Computed values

According to DFT-LDA, In (space group Fm-3m) has a lattice constant a of 4.616 Å.